crystal & space group & case & functional & remark & result \\
\hline
Ni & #225 & freestanding 1.8 nm thick membrane with (111) surface orientation, made, 9 atomic layers, 300 K, current along [1-21] & DFT (PBEsol) & not checked against measurements & ballistic electrical conductance per unit width with a rigid -0.2 eV shift of the Fermi level 35.7 G₀/nm; ballistic electrical conductance per unit width with a rigid -0.1 eV shift of the Fermi level 35.9 G₀/nm; ballistic electrical conductance per unit width with a rigid +0.1 eV shift of the Fermi level 37.3 G₀/nm; ballistic electrical conductance per unit width with a rigid +0.2 eV shift of the Fermi level 33.7 G₀/nm \\
TiSi & Pnma & free-standing 1.45 nm thick (010) film, 8 atomic layers, 300 K, current along [100] & RPBE on rescaled r2SCAN geometries & not checked against measurements & Sharvin conductance per unit width 3.88 G₀/nm; G_ballistic/A 0.205 ×10¹⁵ S/m²; ballistic conductance per unit area relative to bulk 0.842; conductivity ratio σ/σ_bulk assuming equal, constant relaxation times 0.478 \\